We ran PBEsol, from the optical spectrum on Mg2PdAg in Fm-3m (wavelength: 633, thickness: 10) and found that its free-carrier plasma frequency ω_p is 8.16 eV.

We ran HSE06 on BaThP2 in R-3m and found that its average volume per atom is 30 A^3/atom.

When α-Sr3(PO4)2 in No. 166 is calculated with HSE06, the computed lowest direct bandgap is 7.61 eV.

When Hg2Mo2O7 in No. 2 is calculated with r²SCAN with independent particles and HSE06's gap, the IPA optical dielectric constant is 4.67, the spread in the absorption edge across light polarizations is 0.16 eV and the optical absorption coefficient α at 589 nm is 0.00 per μm.

We ran r²SCAN on MgThN2 in No. 156 and found that its density is 7.26 g/cm³ and its atomisation energy per atom is 5.67 eV/atom.

We ran r²SCAN+rVV10 on KB3O5 in No. 5 and found that its density is 2.47 g/cm³, its energy relative to competing phases is 57 meV/atom and its atomisation energy per atom is 6.35 eV/atom.

When ScPS4 in No. 125 is calculated with r²SCAN+D4, the average volume per atom is 21 A^3/atom.

When NH4BF4 in Pnma is calculated with HSE06, the computed band gap is 10.2 eV.